Crystal, Symmetry, Theory, Result
Ba2MgFe2B2P4O18, P1, r2SCAN+U, distance to the next valence band of its spin 0.84 eV; distance to the valence top of the other spin 0.36 eV
Na2VBr2Cl2, Cmmm, r2SCAN+U+rVV10, distance to the next valence band of its spin 0.00 eV
Fr2MnCl4, I4/mmm, r2SCAN+U+rVV10, distance to the next valence band of its spin 0.26 eV
Mn2FeNbO6, R3, r2SCAN+U, distance to the next valence band of its spin 0.00 eV
Ag2Cr3TaS8, P1, r2SCAN, distance to the next valence band of its spin 0.03 eV
CdMnPoO6, P-31c, r2SCAN, distance to the next valence band of its spin 0.06 eV
FeTh2S5, C2/c, r2SCAN, distance to the next valence band of its spin 0.30 eV
Sr2PdIrO6, C2/m, r2SCAN, distance to the next valence band of its spin 0.20 eV
Ba2FeMoO6, Immm, r2SCAN+U, distance to the next valence band of its spin 1.41 eV
CuGaCr4S8, F-43m, r2SCAN, distance to the next valence band of its spin 0.00 eV
Fe(NH3)2PO4, Pnma, r2SCAN+U, distance to the next valence band of its spin 0.00 eV
RbCoNpS3, P21/m, r2SCAN+rVV10, distance to the next valence band of its spin 0.15 eV
Ce6MnSi2S14, P3, r2SCAN, distance to the next valence band of its spin 0.00 eV; distance to the valence top of the other spin 1.30 eV
KCeSe4, P4/nbm, r2SCAN+rVV10, distance to the next valence band of its spin 0.00 eV
TlCoCrSe3, P2_1/m, r2SCAN, distance to the next valence band of its spin 0.04 eV
K4AtO5, I4, r2SCAN, distance to the next valence band of its spin 0.33 eV